DFT results

Compound	Space group	System	Method	Remark	Surface energy [J/m2]
RbBa4Au5 (010)	Cmcm, no. 63	-	PBE	-	0.08
CaPtAl4Si2	P4/mmm	(001) surface	r2SCAN	-	0.74
Ti5AlSb2	I4/mcm	(110) surface	r2SCAN	-	1.70
beta-Ta2N (0001)	-	-	r2SCAN	-	2.82
Lu2Os (110)	I4/mcm, no. 140	-	PBE	-	1.31
UZrSi (001)	P4/nmm, no. 129	-	r2SCAN	-	1.73
CsTh3Sb4 (0001)	R-3m, no. 166	-	PBE	-	0.29
OsAl	P4/nmm	(001) surface	PBE	-	1.69
BiTh2N2 (103)	I4/mmm, no. 139	-	r2SCAN	-	0.90
CaPaRu2 (311)	Fm-3m, no. 225	-	r2SCAN	-	0.77
L10 CuAu	P4/mmm	(102) surface	r2SCAN	-	1.33
KYNi4Ge4 (001)	P4/mmm, no. 123	no spin	r2SCAN	-	0.49
Ag2HfCl6	P-31m	(10-12) surface	rev-vdW-DF2	perhaps lowered by a distortion	0.14
cubic perovskite SrHfS3 (110)	-	another cut	r2SCAN	perhaps lowered by a distortion	1.49
ZrNbGe (103)	Pnma, no. 62	-	r2SCAN	-	2.23
rock-salt NaF (100)	Fm-3m, no. 225	-	r2SCAN	-	0.36
NiAs-type TiSe (10-12)	P63/mmc, no. 194	-	PBE	-	0.74
HgU2O7	C2/m	(10-1) surface	r²SCAN+rVV10	-	0.94
NiAs-type NbS (10-12)	-	-	PBE	-	0.95
Ba2PtAg (10-2)	P21/m, no. 11	-	r2SCAN	-	0.43
KTh2PaAs4	R-3m	(0001) surface	r2SCAN	-	0.50
ZrGaSb (001)	I4/mmm, no. 139	-	r2SCAN	-	0.39
Pt2BeB2 (101)	I4/mmm, no. 139	-	PBE	-	1.06
La2RuIr (112)	I4/mmm, no. 139	-	r²SCAN+rVV10	-	1.12
BaPdZn (10-12)	P63/mmc, no. 194	-	r2SCAN	-	0.58
Nb3Os2CuSn3	P-62m	(20-21) surface	r2SCAN	-	1.31
LaNiSi (101)	I41md, no. 109	no spin	r²SCAN+rVV10	-	1.53
LaPoF (10-12)	P63/mmc, no. 194	-	r²SCAN+rVV10	-	0.73
Hf2Se	P63/mmc	(10-10) surface	r²SCAN+rVV10	-	1.86
LaPt4B (0001)	P6/mmm, no. 191	-	r²SCAN+rVV10	-	1.84
PaIr (111)	Cmcm, no. 63	-	r2SCAN	-	1.47
NaLuS2 (10-14)	R-3m, no. 166	-	r2SCAN	-	0.53